First-principles data

ωB97M-V//PBE0-D3(BJ) gives the gas-phase reaction Sc(OMe)3 + H2O → Sc(OH)(OMe)2 + MeOH (remark: not checked against measurements) a reaction Gibbs energy, ΔrG, at T = 298 K and p = 1 bar of -1 kJ/mol, a reaction Gibbs energy, ΔrG, at T = 500 K and p = 1 bar of -7 kJ/mol and a reaction Gibbs energy, ΔrG, at T = 700 K and p = 1 bar of -14 kJ/mol.